Computed values

Crystal	Symmetry	Case	Theory	Remark	Result
Al2Ni3Pt3	Pmmm, orthorhombic	substitutional Fe on the Al site (next to 8 Ni and 4 Pt), under +2.4% of biaxial strain in the (001) plane, 12.5% Fe	GGA-PBE	-	density of states within about 0.4 eV of the Fermi energy 0.752 states/eV per atom; electron spin polarization in an energy window around E_F -30.92 %; total spin magnetic moment of the cell 9.606 μB; maximum local spin moment 3.081 μB
CdPd5Au3In3Sn3	P31m	far pair	GGA-PBEsol	-	density of states within about 0.4 eV of the Fermi energy 0.342 states/eV per atom
rock-salt ThN	Fm-3m	S substituting for N, 1 in 16	PBEsol+SOC	-	density of states within about 0.4 eV of the Fermi energy 0.448 states/eV per atom
delafossite CrPdO2	-	neutral Pd-site vacancy, 28-atom cell	GGA-PBE	not the ground state	density of states within about 0.4 eV of the Fermi energy 0.467 states/eV per atom; electron spin polarization in an energy window around E_F 45.61 %; total spin magnetic moment of the cell 19.25 μB; maximum local spin moment 2.742 μB
Ga2NAs	Cm	-	GGA-PBE	-	density of states within about 0.4 eV of the Fermi energy 0.065 states/eV per atom
Ga8CoY2	P4/mmm, tetragonal	-	r²SCAN	-	density of states within about 0.4 eV of the Fermi energy 0.331 states/eV per atom
ScMg2	P63/mmc, hexagonal	substitutional Al on the Mg site, 25% Al	WC	-	density of states within about 0.4 eV of the Fermi energy 0.960 states/eV per atom
rock-salt TaC	-	-	GGA-PBE	doubtful	density of states within about 0.4 eV of the Fermi energy 0.309 states/eV per atom
NbTaP2	Cm, monoclinic	neutral native Ta interstitial, 36-atom cell	GGA-PBEsol	-	density of states within about 0.4 eV of the Fermi energy 0.330 states/eV per atom
C15 Mo2Zr	-	neutral B interstitial, 24-atom cell	r²SCAN	-	density of states within about 0.4 eV of the Fermi energy 0.602 states/eV per atom
Mo2GaC MAX phase	P63/mmc	neutral Mo-on-Ga antisite, 32-atom cell	GGA-PBE	-	density of states within about 0.4 eV of the Fermi energy 0.642 states/eV per atom
CuW	P4/mmm, tetragonal	neutral Cu on the W site, under -3% of biaxial strain in the (001) plane, 32-atom cell	optB88-vdW	-	density of states within about 0.4 eV of the Fermi energy 0.610 states/eV per atom